{"formula": "3R-WS₂", "case": "-1% uniaxial strain along [0001]", "xc": "GFN1-xTB (tight binding)", "remark": "doubtful", "effective mass of electrons [m_0]": 0.59}
{"formula": "cubic CsSnBr3", "sg": "Pm-3m", "case": "-1% uniaxial strain along [110]", "xc": "WC", "effective mass of electrons [m_0]": 0.12}
{"formula": "Ga₄B₃P₇", "sg": "No. 8", "case": "+1.5% uniaxial strain along [001]", "xc": "LDA", "effective mass of electrons [m_0]": 0.32}
{"formula": "Al₂B₃N₃P₂", "sg": "No. 8", "case": "at 15 GPa", "xc": "LAK", "remark": "doubtful", "effective mass of electrons [m_0]": 0.61}
{"formula": "SnZrPb₂Se₆", "sg": "No. 8", "xc": "PBEsol", "effective mass of electrons [m_0]": 0.51}
{"formula": "Ge₂Ga₂O₅", "sg": "No. 164", "xc": "PBE", "effective mass of electrons [m_0]": 0.95}
{"formula": "InSc₆YN₈", "sg": "No. 12", "case": "+2.4% uniaxial strain along [001]", "xc": "PBE", "effective mass of electrons [m_0]": 0.29}
{"formula": "HfZr2Si3C6", "sg": "P31m", "xc": "PBE", "remark": "doubtful", "effective mass of electrons [m_0]": 0.27}
{"formula": "ordered Cd₀.₅Zn₀.₅Te", "sg": "No. 156", "case": "-1% biaxial strain in the (0001) plane", "xc": "r2SCAN", "effective mass of electrons [m_0]": 0.11}
{"formula": "HfTiO4", "sg": "Pmmn", "case": "at 8 GPa", "xc": "PBEsol", "effective mass of electrons [m_0]": 0.89}
{"formula": "ScLiAg₂Cl₆", "sg": "No. 225", "case": "at 1.5 GPa", "xc": "TASK", "effective mass of electrons [m_0]": 0.46}
{"formula": "ordered Ga₀.₆Al₀.₄P", "sg": "No. 160", "xc": "r2SCAN", "effective mass of electrons [m_0]": 0.36}
{"formula": "zinc-blende GaAs", "sg": "F-43m", "case": "-2.4% biaxial strain in the (001) plane", "lab value": "unstrained GaAs (F-43m): electron mass 0.068 m_e (Γ valley)", "xc": "PBE+D2", "effective mass of electrons [m_0]": 0.04}
{"formula": "AlB₃N₄", "sg": "No. 187", "case": "at 4 GPa", "xc": "r²SCAN+D3(BJ)", "effective mass of electrons [m_0]": 0.57}
{"formula": "Zr₂BiNaO₆", "sg": "No. 123", "xc": "PBE", "effective mass of electrons [m_0]": 0.42}
{"formula": "Al₂BN₃", "sg": "No. 156", "case": "at 4 GPa", "xc": "PBEsol", "remark": "doubtful", "effective mass of electrons [m_0]": 0.56}